Simulation summary

Formula; System; Method; Remark; Se 3d binding energy shift with respect to the pristine bulk [eV]
2H-WSe2; selenium–tungsten divacancy (V_Se–V_W), 2H polytype, at the measured lattice, charge 0, atom: Se with 3 W at 2.45 to 2.56 Å, 3.2 Å from the defect; HSE06 ΔSCF on r2SCAN geometries; such values missed their lab check, which had only other elements; 0.24